First-principles data

AM05 run on intermetallic AuAg7 (Fm-3m), Ag-site Pt (next to 12 Ag), 1 in every 28 substituted (remark: doubtful: it includes the strain energy of another functional's geometry) finished: substitutional energy = 0.0 eV
DFT-HSE06 run on ScAgV2O7 (scandium silver vanadium oxide) (C2), vanadium-site Mo, 1 in every 6 substituted finished: substitutional energy = 2.6 eV
optPBE-vdW run on ordered Mg0.5Hg0.5O (R-3m), Mg-site Ca, 1 in every 13 substituted (remark: doubtful: it includes the strain energy of another functional's geometry) finished: substitutional energy = -0.6 eV
vdW-DF-C09 run on A15 V3Au (Pm-3n), Au-site Lu, 1 in every 8 substituted (remark: doubtful: it includes the strain energy of another functional's geometry) finished: substitutional energy = 1.9 eV